compound & case & method & remark & N-H bond length (charge state 0) [Å] & harmonic N-H stretch wavenumber (charge state 0) [cm-1] & anharmonic N-H stretch wavenumber (charge state 0) [cm-1] & harmonic N-D stretch wavenumber (charge state 0) [cm-1] & anharmonic N-D stretch wavenumber (charge state 0) [cm-1] \\
\hline
O vacancy with added NH near the interface of SiO2 on the polar faces of 4H-SiC & depth 0.7 Å in a-SiO2 from interface 2, on C-face 4H-SiC (000-1) & r2SCAN & one site in one model; this method missed its lab check & 1.008 & 3561 & 3404 & 2602 & 2518 \\